DFT results

Pd3In2Sb (Cmcm)
functional: r²SCAN
mean density of states in a window of roughly ±0.4 eV centred on E_F: 0.418 states/eV per atom

Ti2MoSi2 (P4/mbm), neutral Ti-on-Mo antisite defect (Ti_Mo), 40-atom cell
functional: HSE
mean density of states in a window of roughly ±0.4 eV centred on E_F: 0.331 states/eV per atom

BaPt4B4 (I4/m), C-on-B substitution (C_B), 1 in 12
functional: r2SCAN+SOC
mean density of states in a window of roughly ±0.4 eV centred on E_F: 0.238 states/eV per atom

Ir2Si (Fm-3m), As-on-Si substitution (As_Si), 1 in 8
functional: r2SCAN+SOC
mean density of states in a window of roughly ±0.4 eV centred on E_F: 0.704 states/eV per atom

La2BiTe (I41/amd)
functional: HISS
mean density of states in a window of roughly ±0.4 eV centred on E_F: 0.381 states/eV per atom

Ti2TaCo3 (P4/mmm), Mg-on-Ti substitution (Mg_Ti), 1 in 8
functional: HSEsol
remark: doubtful: the cells may be in different spin or electronic states, so their differences needn't come from the stated change
mean density of states in a window of roughly ±0.4 eV centred on E_F: 0.367 states/eV per atom
spin polarization ratio near the Fermi energy: 47.73 %
net spin magnetisation per cell: 13.54 μB
maximum local spin moment: 1.667 μB

Sc3Ir2NiSn3 (P-62m)
functional: WC
remark: doubtful
mean density of states in a window of roughly ±0.4 eV centred on E_F: 0.323 states/eV per atom

HfCr6P4 (P-6m2), Sb substituting for P (6-fold site), 1 in 12
functional: r2SCAN+rVV10
mean density of states in a window of roughly ±0.4 eV centred on E_F: 0.628 states/eV per atom
spin polarization ratio near the Fermi energy: 0.80 %
net spin magnetisation per cell: 32.58 μB
maximum local spin moment: 2.337 μB

Pt2Zn3Sn2 (P63/mmc)
functional: optB88-vdW
mean density of states in a window of roughly ±0.4 eV centred on E_F: 0.275 states/eV per atom

Ag13In3 (Amm2)
functional: HISS
remark: doubtful
mean density of states in a window of roughly ±0.4 eV centred on E_F: 0.220 states/eV per atom

ε-dititanium nitride, Hf-on-Ti substitution (Hf_Ti), 6.25% Hf
functional: TM
mean density of states in a window of roughly ±0.4 eV centred on E_F: 0.495 states/eV per atom

Hf2RuAl3 (R-3m)
functional: HSE
mean density of states in a window of roughly ±0.4 eV centred on E_F: 0.544 states/eV per atom

Y3GeTe2 (P-3m1), neutral interstitial H atom (H_i), 24-atom cell
functional: r²SCAN
mean density of states in a window of roughly ±0.4 eV centred on E_F: 0.300 states/eV per atom

La7Bi3N2 (Cmmm)
functional: r²SCAN
mean density of states in a window of roughly ±0.4 eV centred on E_F: 0.779 states/eV per atom

Nb2TiSe6, nanosheet
functional: r2SCAN+rVV10
mean density of states in a window of roughly ±0.4 eV centred on E_F: 0.528 states/eV per atom

NiAl3 (Pnma)
functional: r²SCAN
mean density of states in a window of roughly ±0.4 eV centred on E_F: 0.266 states/eV per atom